Simulation summary

| crystal | symmetry | system | functional | δ(Ir) relative to metallic Ir [mm/s] |
|---|---|---|---|---|
| Hf3Rh2IrGa3 | P-62m | 193Ir Mössbauer spectrum | DFT (r2SCAN) | 0.30 |
| Ir1 Rh1 V1 W1 | I-4m2 | 193Ir Mössbauer spectrum | DFT (r2SCAN) | 1.34 |
| Cl10 H30 Ir2 N10 Pt1 | C2/m | 193Ir Mössbauer spectrum | r2SCAN+rVV10 | -1.47 |
| Ba1 Ir1 | P63/mmc | 193Ir Mössbauer spectrum | DFT (r2SCAN) | 2.75 |